Compound & Symmetry & System & Theory & Remark & Result \\
\hline
W3Ti2Si2C7 & R3m & +2% uniaxial strain along [0001] & PET-OMat-S (machine-learned potential) & - & strain energy 3.872 meV per atom; uniaxial stress σ (positive in tension) 5.275 GPa \\
orthorhombic Y$_2$Cu$_2$Ge & Cmmm & - & DFT-r2SCAN & - & ΔH$_f$ -0.49 eV atom⁻¹ \\
cubic MgCoIrSn & F$\bar{4}$3m & under biaxial strain of -3% in the (110) plane & WC & - & calculated E$_g$ 0.00 eV \\
H8Mn3P2O12 & P21/c & - & DFT-r2SCAN & not the ground state & maximum atom-resolved spin moment 4.407 Bohr magnetons \\
orthorhombic Ta$_6$MoW$_4$Cu & Imm2 & - & DFT-r2SCAN & - & mean atomic volume 16.5 Å3/atom \\
monoclinic C$_{13}$H$_{10}$N$_4$O$_5$ & C2 & under biaxial strain of +1.5% in the (010) plane & HISS & - & effective mass of electrons 3.52 m0 \\
hexagonal Ti$_3$Cu$_4$SiGe & P$\bar{6}$2c & - & PET-OMAD-S (machine-learned potential) & - & mean atomic volume 13.5 Å3/atom \\
tetragonal CsClF & I4/mmm & - & BEEF-vdW & - & lowest zone-center optical phonon frequency (negative if imaginary) 34.87 cm^-1 \\
triclinic C$_{26}$H$_{12}$F$_6$P$_2$S$_4$ & P$\bar{1}$ & - & r²SCAN+D3(BJ) & without LO-TO splitting & highest-frequency Γ mode without LO–TO splitting 3223 cm^-1 \\
cubic LiS & Fm$\bar{3}$m & - & DFT-PBEsol & - & mean atomic volume 15.2 Å3/atom \\
orthorhombic Ni$_5$Al$_6$ & Immm & - & SCAN & - & mean atomic volume 12.3 Å3/atom \\
monoclinic C$_{24}$H$_{12}$ & P2$_1$/c & under 1 GPa & r²SCAN+D3(BJ) & - & lowest zone-center optical phonon frequency (negative if imaginary) 44.97 cm^-1 \\
trigonal TiMoReSe$_6$ & P3m1 & - & r²SCAN+rVV10 & - & net spin moment 0.08 μ_B/atom \\
tetragonal Sc$_4$PSe$_3$ & I4/mmm & same cell size and shape as Sc$_4$AsSe$_3$ & DFT-PBEsol & - & average DOS within approximately ±0.2 eV of the Fermi level 0.443 states/eV per atom; isotropic shear modulus μ (Hill approximation) 49.80 GPa; isotropic Young's modulus in the Voigt–Reuss–Hill (VRH) scheme 124.8 GPa; elastic stiffness constant C$_{11}$ 202.8 GPa; elastic stiffness constant C$_{12}$ 28.49 GPa; elastic stiffness constant C$_{13}$ 29.38 GPa \\
orthorhombic Rh$_2$CuNiAl$_2$ & Cmcm & - & DFT (LDA) & doubtful: it includes the strain energy of another functional's geometry & ΔH$_f$ -0.24 eV atom⁻¹ \\
Zr2PtCo3Si4 & P-4m2 & - & SCAN & doubtful: it includes the strain energy of another functional's geometry & ΔH$_f$ -0.89 eV atom⁻¹ \\